{"formula": "CaIrB", "sg": "P-6m2", "xc": "r2SCAN meta-GGA", "unscreened intraband plasma energy [eV]": 5.09, "unscreened plasma energy (minimum over polarisation directions) [eV]": 2.75, "first (lowest) plasmon energy [eV]": 1.72, "width of the transparency window above the plasmon [eV]": 0.00, "total solar absorptance of an opaque surface [%]": 47, "visible light transmittance of a 10 nm film [%]": 36}
{"formula": "La2PSr", "sg": "R3m", "xc": "r2SCAN+rVV10", "real dielectric function ε_1(633 nm)": -1.3, "imaginary relative permittivity (2nk) at 633 nm": 8.1}
{"formula": "CaNpO6Pt", "sg": "P-31c", "xc": "r2SCAN meta-GGA", "CBM effective mass [m_e]": 5.60}
{"formula": "Ca2GeN2", "sg": "P42/mbc", "xc": "HSE06 hybrid DFT", "calculated smallest direct band-gap energy E_g,dir [eV]": 0.07, "calculated SOC-corrected band gap [eV]": 0.07, "calculated lowest direct bandgap including spin-orbit interaction [eV]": 0.07}